First-principles data

Crystal	Space group	Case	Method	Remark	Result
Ta5Ru	P4/mmm	(110) surface, 9.1 Å film	HSEsol+SOC	-	DOS within ~0.2 eV of E_F 0.775 states/eV per atom
tetragonal Co2ZnSi (cobalt zinc silicide)	No. 123	(110) surface, 3.8-Å-thick slab	r2SCAN	-	work function 4.8 eV
Nb2AlC MAX phase	P63/mmc	Ge substituting for C, 1 in 8	SOGGA11	-	DOS within ~0.4 eV of E_F 0.418 states/eV per atom
monoclinic SnTiO3 (tin titanium oxide)	No. 6	silver on the tin site (AgSn), 1 of 6 replaced	r2SCAN	-	lattice parameter a 3.771 Å; lattice constant b 3.762 Å; cell parameter along the c axis 4.581 Å; average nearest-neighbor distance at the 4-coordinate dopant site 2.566 Å; change in average atomic volume -1.675 %
tetragonal intermetallic Ru2PtGa3	No. 123	-	PBEsol	-	DOS within ~0.4 eV of E_F 0.500 states/eV per atom
triclinic intermetallic CaPd2Au10	No. 2	neutral gold-site vacancy (VAu) (14-fold site), 26-site supercell	HSE06	-	DOS within ~0.4 eV of E_F 0.262 states/eV per atom
orthorhombic intermetallic Mn2Fe3Al3(010) surface	No. 71	5.9-Å-thick slab	PBEsol	doubtful	⟨d_NN⟩ 2.361 Å; film thickness measured between the outermost atomic centers 4.216 Å; minimum nearest-neighbour distance 2.250 Å
Ba5Sr2	R-3m	(11-20) surface, 6.8 Å film	r2SCAN	-	work function 2.4 eV
orthorhombic intermetallic W2Cu3Pt9Ni2	No. 42	-	EAM (force field)	-	compression modulus 213 GPa
triclinic intermetallic Ni7PdCu2Ag2	No. 1	-	EAM (force field)	-	compression modulus 123 GPa
InSiTe3	-	neutral In vacancy in a sheet, 30-atom cell	SCAN+rVV10	-	maximum local spin moment 0.199 μB
orthorhombic intermetallic Cu4In3Sn	No. 25	neutral indium on the tin site (InSn), 32-site supercell	PBEsol	-	DOS within ~0.4 eV of E_F 0.307 states/eV per atom